Calculated properties

tetragonal HfMn₄Ti₃ in P4/mmm | r²SCAN | hydrostatic bulk modulus: 84.8 GPa
VCr2Si in P42/mmc | r²SCAN | hydrostatic bulk modulus: 127 GPa
trigonal GeMnO₆Pt in P3̄1c | r2SCAN+U | hydrostatic bulk modulus: 180 GPa
trigonal Mn₃S₄Se₂ in P3m1 | r2SCAN+rVV10 | hydrostatic bulk modulus: 20.2 GPa | universal anisotropy index: 6.5